DFT results

Si vacancy defect near the (001) Si/Si4O5N2 interface, depth 5.0 Å in Si (interface 2), site coordinated by 4 Si | HSE06 (remark: one site in one model; one charge is only metastable; a nearby site is lower; a lower state of another sort isn't counted; this method missed its lab check) | E(+1/0) − E_V, with E_V of amorphous Si4O5N2: 2.00 eV | depth of the (+1/0) defect level below the conduction band edge of amorphous Si4O5N2: 4.01 eV